- orthorhombic MnZnTiO4 (Imma, No. 74), +1.5% uniaxial strain parallel to [001]: PBE volume 11.4 Å³/atom